Computed values

At the CCSD(T)//ωB97X-D3(BJ) level, the gas-phase dissociation ZnCl(NH2) → ZnCl + NH2 (remark: not checked against measurements) shows a bond dissociation energy at 0 K of 3.63 eV.
According to transition-state theory on rev-vdW-DF2//r²SCAN+rVV10, the reaction EtOH → OEt* + H* (by O-H scission; EtOH = ethanol) on amorphous Ta₂O₅ with 4.7 OH per 100 Å² of surface (1.27 nm² cell, gas at 10 Pa) (remark: this method missed its lab check on sticking probabilities; a lower path may exist; one patch of a glass that a learned potential made; the slab has a lower form; with estimated vibrations) has a log10 of the rate constant of the reaction from the adsorbed state in s⁻¹ (250 °C) of 7.2.